First-principles data

[DFT-r2SCAN] La5SeSn3 (space group P6_3/mcm, no. 193): magnon stiffness constant D = 816 meV Å², exchange stiffness coefficient = 1.1 pJ/m
[DFT-r2SCAN] Ag4F10Hf (space group I4/m, no. 87): magnon stiffness constant D = 154 meV Å², exchange stiffness coefficient = 0.62 pJ/m